Computed values

- Sc2Fe3In9 (space group Ama2): DFT-PBE cell parameter a 10.20 Å, cell length b 8.152 Å, lattice constant c 13.91 Å
- N5Nb4Ta (space group R-3m): DFT-PBE cell parameter a 3.131 Å, lattice constant c 38.13 Å, ρ 9.579 g cm⁻³, mean nearest-neighbour distance 2.201 Å, shortest bond length from Ta to its first coordination sphere 2.186 Å, longest Ta–neighbour distance in the first coordination sphere 2.186 Å